Simulation summary

1. V13S27 [P-1]: DFT (r2SCAN) shear modulus 20 GPa, Young's modulus 50 GPa
2. NaSnP [R-3m]: r2SCAN+rVV10 shear modulus 27 GPa, Young's modulus 66 GPa